crystal  case  method  remark  result
dried a-SiO2 with strained, exposed Si sites and 1.4 free OH/nm²  MoOCl4 adsorbed, 1.45 nm² cell  r2SCAN+rVV10  one patch of a glass that a learned potential made; the slab has a lower form  closest Cl···Si contact, Cl of the molecule to Si of the surface 2.23 angstrom; closest Mo···O contact, Mo of the molecule to O of the surface 2.24 angstrom; closest Cl···H contact, Cl of the molecule to H of the surface 2.40 angstrom; maximum fractional increase in the molecule's Mo-Cl bond length upon adsorption 10 %; adsorbate net charge from Bader analysis -0.04 e
buckled-dimer p(2×2) phase of the clean Si0.5Ge0.5 (100) face  SiCl4 adsorbed, 1.22 nm² cell  r2SCAN+rVV10  one random arrangement of the alloy  closest Cl···Si contact, Cl of the molecule to Si of the surface 3.36 angstrom